Formula	Case	Functional	Remark	Length of the newly formed C-Hf bond in the product [Å]
HfF₄ in the amorphous phase	ligand transfer F* + Zn(CH3)2 → CH3* + ZnF(CH3), which hands CH3 to a top Hf atom (originally bonded to 6 F), 1.39 nm^2 surface supercell	r²SCAN+rVV10	one site of one small amorphous model	2.17